Q: What does ωB97M-V//ωB97X-D3(BJ) give for the gas-phase protolysis Rh(EtCp)(chd) + HCOOH → Rh(HCOO)(chd) + EtCpH (EtCpH: 1-ethylcyclopentadiene, chd: 1,3-cyclohexadiene)?
A: The transmission coefficient κ (Eckart tunneling, highest TS, 100 °C) is 3.7, the transmission coefficient κ (Eckart tunneling, highest TS, 200 °C) is 2.3, the transmission coefficient κ (Eckart tunneling, highest TS, 300 °C) is 1.7 and the transmission coefficient κ (Eckart tunneling, highest TS, 400 °C) is 1.5.

Q: What does r²SCAN give for monoclinic (P21/c) ZrO2 with Y on 12.5% of the cation sites and compensating vacancies on 3.12% of the O sites (clamped to the polar phase's (001) plane at -2% biaxial strain, in its own lowest orientation, one quasi-random Zr28Y4O62 cell) (remark: not checked against measurements)?
A: The min(apc, bpc, cpc) is 5.010 Å, the length of the middle pseudocubic axis is 5.192 Å and the long-axis lattice parameter of the pseudocubic cell is 5.431 Å.

Q: What does PBE0-D3(BJ)//ωB97X-D3(BJ) give for gaseous Cr(CO)4(NMe3) (name: tetracarbonyl(trimethylamine)chromium) (remark: not checked against measurements)?
A: The VEA is 0.90 eV, the AEA is 1.23 eV and the anion vertical detachment energy is 1.62 eV.

Q: What does HSE06 at r2SCAN's lattice give for the (Mg_B–Hᵢ) defect complex in BN (boron nitride) (F4̄3m, no. 216) (charge -2, Cs symmetry, local vibrational mode: the highest of 3, mainly a stretch of B-H) (remark: rough, as the stretch pulls hard on its neighbours)?
A: The harmonic wavenumber ν̃ is 2864 cm-1.

Task: estimate the optB88-vdW//rev-vdW-DF2 result for the reaction HCHO* → CH2* + O* on Ru(0001) precovered with 11.8 F per nm² (1.02 nm² cell) (remark: the same calculation in rev-vdW-DF2 missed its lab check on clean surfaces' barriers; the barrier may be far too high, as the path may not begin at the reactant's lowest pose).
Answer: transition-state energy relative to the adsorbed reactant 2.19 eV, Ea,rev (from separately adsorbed products) 1.37 eV, apparent activation energy relative to the gas-phase reactant 0.95 eV and difference in gas-referenced transition-state energy between the covered and clean surfaces (covered − clean) 1.49 eV

Task: estimate the r²SCAN result for sodium and yttrium co-doped ZnO, rocksalt phase, at 16.7% and 16.7% of the cation sites, respectively (relaxed lattice parameters and positions (zero stress), one Zn₃₂Na₈Y₈O₄₈ SQS, no configurational averaging) (remark: not checked against measurements).
Answer: cell length a 4.451 Å

Task: estimate the RPBE result for a cluster of 5 Re atoms on the bare RuAl(110) surface (putative global minimum, unreacted with the surface) (remark: the same calculation in r2SCAN+rVV10 missed its lab check).
Answer: −E_form per atom of the adsorbed cluster, relative to isolated adatoms (positive = stable) 0.78 eV, energy cost of splitting off one atom as an isolated adatom 0.79 eV, energy per atom relative to the bulk metal 1.40 eV, average energy per atom needed to remove all atoms of the cluster from the surface to vacuum as free atoms 5.65 eV and ΔE of fission into supported clusters of size 3 and 2 1.61 eV

Q: What does LAK on r2SCAN geometries give for an O atom (bonded to 2 In and 2 Zn; 3.09 Å from the defect) at an O vacancy holding two H (charge 0; as two H on metals; the missing O was bonded to 1 In and 2 Zn; nearest metals Zn at 2.0 Å, In at 2.1 Å, Zn at 2.3 Å, In at 3.4 Å and In at 3.4 Å) in amorphous In-Zn oxide (In:Zn = 2:1) (remark: such values missed their lab check; a learned potential made the glass; the sign means little, as η is near 1)?
A: The ¹⁷O quadrupolar coupling constant C_Q is 1.27 MHz.

Q: What does r2SCAN+rVV10//rev-vdW-DF2 give for the reaction CHCHCCHCHCHCC* → CHCHCCCHCHCC* + H* on Rh(100) (remark: the same calculation in rev-vdW-DF2 missed its lab check; a much lower path may exist)?
A: The transition-state energy relative to the adsorbed reactant is 1.25 eV.

Task: estimate the PBEsol on HSE06 geometries result for Cl on C's site next to interstitial F in 4H-SiC (P63mc) (4H polytype, charge -1, spin 1/2, on the hexagonal site of C, about C1 symmetry, nucleus: Cl with 3 Si at 2.03 to 2.53 Å and 1 F at 2.20 Å, part of the defect, 2.53 Å from the atom with the most spin).
Answer: Voronoi atomic spin population ρ 0.023 electrons

Q: What does HSE give for a regular O atom near the interface of SiO2 on Si0.75Ge0.25(001) strained to Si (0.2 Å into the Si0.75Ge0.25 from interface 2, total charge +1, reaction: H in a bond of the channel → H on the interface's O) (remark: one path at one site in one model; more than one step, with one saddle converged; not checked against measurements)?
A: The Ea,fwd is 1.59 eV and the reverse activation energy is 1.64 eV.

Task: estimate the HSE06 on r2SCAN geometries result for an O atom (bonded to 2 In and 2 Zn; 3.51 Å from the defect) at an O vacancy (charge 0; the missing O was bonded to 3 In and 1 Zn; nearest metals In at 1.7 Å, Zn at 1.8 Å, In at 2.1 Å, In at 2.6 Å and Zn at 3.5 Å) in a-InGaZnO (In:Ga:Zn = 2:1:2) (remark: such values missed their lab check; a learned potential made the glass).
Answer: ¹⁷O quadrupolar coupling constant C_Q 1.52 MHz

Task: estimate the HSE06-D3(BJ)//r2SCAN+rVV10 result for the etch step (*N)2(*NH)SiCl + HCl(g) + H2O(g) → (*N)(*NH)SiCl2 + *NH + H2O(g) (HCl breaking the Si-N back bond (to *N), with H2O as the proton's relay) on β-Si3N4(0001) with 6.0 NH2 and 6.0 NH per nm² (1.50 nm² cell) (remark: not checked against measurements; a better way to the gas may need less).
Answer: desorption energy E_des of the volatile product 0.46 eV

Q: What does r2SCAN with a full core hole give for an O atom (neighbours Ga at 1.89 Å (which has 4 O), Ga at 1.97 Å (4 O), In at 2.16 Å (4 O); 2.27 Å from the defect) at an O vacancy (charge +2; the missing O was bonded to 2 In and 1 Ga; nearest metals Ga at 2.1 Å, In at 2.4 Å, In at 2.8 Å, Ga at 3.5 Å and In at 3.8 Å) in a-InGaZnO₄ (cooling rate 270 K/ps) (remark: such values missed their lab check; a learned potential made the glass; includes a lasting rearrangement of the glass)?
A: The E_onset(with defect) − E_onset(without defect) for the same atom's O K-edge absorption is -0.07 eV and the centre-of-gravity shift of the O K-edge absorption spectrum with respect to the same atom in the defect-free cell is 0.17 eV.

Task: estimate the r2SCAN on HSE06 geometries result for the Cd_Ge defect in germanium-I (at the measured lattice, charge -1, spin 1/2, about Cs symmetry, nucleus: Ge with 4 Ge at 2.44 to 2.46 Å, 6.25 Å from the atom with the most spin, mean of 2 alike) (remark: probably depends on the cell's size; sensitive to the k-mesh; the isotropic part lacks core polarization).
Answer: ⁷³Ge Fermi contact hyperfine interaction -4.06 MHz and ⁷³Ge axial hyperfine parameter b (defined by A∥ = a + 2b) -1.75 MHz

Task: estimate the RPBE//rev-vdW-DF2 result for the reaction Ir(C2H4)2(acac)* → Ir(C2H4)(acac)* + C2H4* on Ir(111) precovered with 15.5 Zn per nm² (1.61 nm² cell, acac: acetylacetonate) (remark: the reactant is unbound in this method, so this means little).
Answer: transition-state energy relative to the adsorbed reactant 1.46 eV

Q: What does ωB97M-V/SMD//B3LYP-D4 give for the third intermediate in the aqueous cleavage of the Si-O bond of Si(OSiH3)F2-OSiH3 (a cluster model of SiO2) by acid hydrolysis with H3O⁺ (2 further explicit waters, etchant at 1 mol/L, associative path; at this point: adduct)?
A: The Si-O WBO (bond to leaving group) is 0.36, the IAO charge on the central Si atom is 2.02 e and the IAO atomic charge on the departing O atom is -0.81 e.

Task: estimate the r²SCAN result for the (Mg_Ga–Sn_Ga) defect complex in beta-gallium oxide (C2/m, no. 12) (charge 0, on the Ga site with 6 O at 1.94 to 2.07 Å, atom: Sn with 6 O at 1.99 to 2.12 Å, part of the defect).
Answer: ground-state Bader charge of Sn 2.55 e

Q: What does rev-vdW-DF2 give for C* on Mo(321) with 18.9 pre-adsorbed O* per nm² (in-plane cell area 1.11 nm²) (remark: the surface itself rearranges; the layer rearranges into a higher form than its reference, and a lower one may exist; the layer has a lower arrangement that the search missed; may include a further rebuilding of the surface)?
A: The shortest C-Mo distance (adsorbate C, surface Mo) is 2.12 Å.

Q: What does HSE give for Be on In's site in InAl3As4 (P-43m) (an ordered alloy, with the pure elements as reservoirs) (remark: not checked against measurements)?
A: The defect formation energy at mid-gap is 0.23 eV, the preferred defect charge q with the electron chemical potential at mid-gap is -1 e and the ΔEf(q = -1) with the Fermi energy at the VBM is 1.31 eV.

Q: What does HSE06 on r2SCAN geometries give for an In atom (bonded to 6 O; 2.41 Å from the defect) at an O vacancy holding one H (charge -1; as H on metal; the missing O was bonded to 3 In and 1 Ga; nearest metals Ga at 2.0 Å, In at 2.3 Å, In at 2.3 Å, In at 2.4 Å and Ga at 2.8 Å) in amorphous In-Ga-Zn oxide (In:Ga:Zn = 2:3:1) (remark: such values missed their lab check, which had only other elements; a learned potential made the glass; it may ionize in a larger cell; metals trap two of the electrons, and in HSE06 such forms are almost never as stable as charge +1; includes a lasting rearrangement of the glass)?
A: The nuclear quadrupole interaction constant C_Q(¹¹⁵In) is 271 MHz.

Q: What does HSE give for the (Bi_Si–S_Si) defect complex in diamond cubic silicon (charge 0, spin 1/2, about Cs symmetry, nucleus: Bi with 3 Si at 2.62 Å, part of the defect, 3.82 Å from the atom with the most spin) (remark: probably depends on the cell's size; rough, as it's sensitive to the k-mesh; the isotropic part lacks core polarization)?
A: The ²⁰⁹Bi hyperfine tensor eigenvalue smallest in magnitude is 478 MHz, the ²⁰⁹Bi Ayy (principal hyperfine value intermediate in magnitude) is 479 MHz and the largest-magnitude principal value of the ²⁰⁹Bi hyperfine tensor is 482 MHz.

Task: estimate the PBE0-D3(BJ)//ωB97X-D3(BJ) result for the gas-phase dissociation SePhCl → SeCl + Ph (remark: not checked against measurements).
Answer: bond dissociation energy D_0 3.06 eV

Q: What does r²SCAN give for a Ga atom (bonded to 4 O; 3.47 Å from the defect) at an O vacancy (charge 0; the missing O was bonded to 4 In; nearest metals In at 2.0 Å, In at 2.1 Å, In at 2.2 Å, In at 2.6 Å and Ga at 3.5 Å) in a-InGaZnO (In:Ga:Zn = 3:1:2) (remark: not checked against measurements; a learned potential made the glass; includes a lasting rearrangement of the glass; with the core hole its sign may differ)?
A: The Ga 1s binding energy shift in the initial-state approximation, relative to the Ga mean in the pristine film is 0.01 eV and the initial-state ΔBE(Ga 1s) vs. the same atom without the defect is -0.01 eV.

Task: estimate the r2SCAN ΔSCF on r2SCAN+rVV10 geometries result for a Sn atom (in ClSn; bonded to Cl, and to Ta of the surface) of reacted SnCl4 (split into Cl2Sn (on Ta) and 2 × Cl (on Ta)) on bare cubic TaN(100), distorted (coverage 0.65 per nm²) (remark: not checked against measurements; the thin slab distorts; the surface is metastable, as it has a lower form; the slab is probably too thin, so it may be 0.4 eV off; other products may be lower).
Answer: XPS chemical shift of Sn 3d5/2 vs. Sn bonded to 4 Cl in SnCl₄(g) (adsorbate-free surface work function added) -6.05 eV, Sn 3d5/2 binding-energy shift excluding final-state relaxation, with the pre-adsorption surface work function added (reference: Sn bonded to 4 Cl in gas-phase SnCl₄) -3.31 eV and final-state (FS) term of the Sn 3d5/2 CLS (ref. Sn bound to 4 Cl in SnCl₄ gas, adsorbate-free surface WF added) -2.74 eV

Task: estimate the r²SCAN result for cation-codoped polar orthorhombic Hf₀.₅Zr₀.₅O₂ containing Ba (6.25% of cation sites) and Nb (12.5% of cation sites) (zero stress, single Hf₁₃Zr₁₃Nb₄Ba₂O₆₄ SQS, single domain, axis 1 ∥ long axis, axis 3 ∥ P (fluorite reference)) (remark: not checked against measurements).
Answer: elastic modulus C44 82 GPa, elastic modulus C55 68 GPa and elastic modulus C66 99 GPa

Task: estimate the rev-vdW-DF2 result for the reaction Ti(N(CH3)2)2Cl2* → Ti(N(CH3)2)2Cl* + Cl* on Al-terminated γ-TiAl(110) precovered with 7.3 Cl per nm² (in-plane cell area 1.37 nm²) (remark: this method missed its lab check on clean surfaces' barriers; the layer has a lower arrangement that the search missed; the saddle has no imaginary mode on a rigid slab; the surface itself rearranges; counts from the reactant's rearranged layer; the top may be too high, as its layer is in a higher form than the reactant's; the search may have missed a lower arrangement of the layer; may include a further rebuilding of the surface; the layer is metastable; any barrier to entering the layer is left out).
Answer: apparent activation energy relative to the gas-phase reactant -0.31 eV

Q: What does HSE06 on r2SCAN geometries give for an O atom (bonded to 1 Ga and 2 Zn; 3.65 Å from the defect) at an O vacancy holding two H (charge +2; as one H on metal and a hydroxyl; the missing O was bonded to 2 Ga and 1 Zn; nearest metals Ga at 1.7 Å, Zn at 2.0 Å, Ga at 2.9 Å, Zn at 3.0 Å and Ga at 3.3 Å) in a-Ga-Zn-O (cation ratio Ga:Zn = 1:5) (remark: such values missed their lab check; a learned potential made the glass)?
A: The ¹⁷O quadrupolar coupling constant C_Q is 4.83 MHz.

Task: estimate the r2SCAN+rVV10 result for a polar Pca2_1 ZrO₂(001) slab between the B faces of two TiB₂(0001) electrodes shorted together (single-domain film of 8 cation layers, sharp interfaces, TiB₂ (AlB₂ structure) strained to the film lattice, P relative to cubic fluorite) (remark: not checked against measurements).
Answer: lowest eigenvalue of the in-plane strain tensor of the electrode matched to the film (tension positive) 0.4 % and higher principal epitaxial strain of the electrode on the film (tensile positive) 0.6 %

Task: estimate the r2SCAN+rVV10 on rescaled PBEsol geometries result for the [12̄10] step (for a miscut toward (101̄0)) on the (101̄1) surface of Co (cobalt) (P6₃/mmc, no. 194) (monolayer-high step on the unreconstructed (202̄1) vicinal surface, 8.0 Å wide terraces with closely spaced top two planes, PBEsol minimum-energy edge termination with 8-fold coordinated Co as its least coordinated atom) (remark: such dipoles came out smaller than the few measured ones).
Answer: step dipole moment per repeat unit (positive when it reduces the work function) 0.006 D

Q: What does GGA-PBEsol give for Ba-substituted perovskite SrTiO₃ (4 Ba on Sr sites per 8 formula units) (one quasi-random cell, (111) film at -2% biaxial strain, space group Cc, pseudocubic axes a ≤ b ≤ c) (remark: not checked against measurements; for one orientation of the dopants)?
A: The a-axis length is 3.903 Å, the b lattice parameter is 3.903 Å, the unit-cell dimension c is 3.905 Å, the cell volume per formula unit is 59.46 Å³, the mean metal–anion–metal bridging angle between octahedra is 175.3 degrees and the largest deviation of α, β or γ from 90° is 1.2 degrees.

Task: estimate the HSE result for the (Ga_Al–Y_Al) defect complex in alpha-alumina (R3̄c, no. 167) (charge -1, spin 1/2, about C1 symmetry, nucleus: Y with 6 O at 2.03 to 2.34 Å, part of the defect, 2.75 Å from the atom with the most spin) (remark: this charge is never the stable one; the isotropic part lacks core polarization).
Answer: ⁸⁹Y Fermi contact coupling a_iso -18.7 MHz and anisotropic ⁸⁹Y hyperfine parameter b (A∥ = a + 2b) -1.95 MHz